Task: estimate the DFT (PBEsol) result for the band of the Hf-N stretch of NH bonded to C and Hf (one mode per cell) at the reacting site after the step O-HfCl3* + MeNH2 → O-HfCl2(NHMe)* + HCl (earlier: HfCl4 binds at O-H and loses Cl as HCl) on (101)-oriented alpha-cristobalite SiO₂ with 4.9 Q3 Si-OH surface sites per nm² (cell covering 1.6 square nanometres) (remark: another conformer than in r2SCAN+rVV10; the product may have lower forms).
Answer: average length of the stretching bonds 2.058 Å